Simulation summary

crystal & system & theory & remark & Bader atomic charge q(O) in the electronic ground state [e] & Bader charge of O with the core hole (hole charge included) [e] & ΔN$_{Bader}$ of the adsorbate (core-hole state minus ground state, overestimates charge transfer) \\
\hline
α-cristobalite SiO2(101) with 4.9 Si-CH3 per nm² & O atom (bonded to C and Si of the surface) of reacted atomic O (turned into CH3O (with CH3 from the slab, on Si)), coverage 0.61 per nm² & r²SCAN on r²SCAN+rVV10 geometries & other products may be lower & -1.40 & -0.78 & 0.39 \\